DFT results

| Crystal | System | Theory | Remark | Lower limit of the common logarithm of the Ru(0001)-to-ZrO₂ uptake-rate ratio at 150 °C | Lower limit of the common logarithm of the Ru(0001)-to-ZrO₂ uptake-rate ratio at 250 °C | Lower limit of the common logarithm of the Ru(0001)-to-ZrO₂ uptake-rate ratio at 350 °C | Upper limit of log10(R_Ru(0001)/R_ZrO₂) for uptake at 150 °C | Upper limit of log10(R_Ru(0001)/R_ZrO₂) for uptake at 250 °C | Upper limit of log10(R_Ru(0001)/R_ZrO₂) for uptake at 350 °C |
|---|---|---|---|---|---|---|---|---|---|
| bare Ru(0001) vs. monoclinic ZrO₂(1̄11) hydroxylated to 4.5 nm⁻² bridging OH | initial uptake of tricarbonyl(trimethylenemethane)ruthenium after the inhibitor 3-hexyne (100 Pa; a layer with a one-molecule gap in each cell wherever it stays), under 10 Pa of precursor | transition-state theory on optB88-vdW//r2SCAN+rVV10 (no better than guessing on published processes) | r2SCAN+rVV10 missed its lab check on sticking probabilities; first steps on ideal surfaces, not a film's selectivity; the limits are for a further step that takes 1 s or no time; this approach missed its lab check on selectivity; uptake on Ru(0001) is rough; uptake on ZrO2 is rough | -9.2 | -7.5 | -6.3 | -5.2 | -1.8 | -1.3 |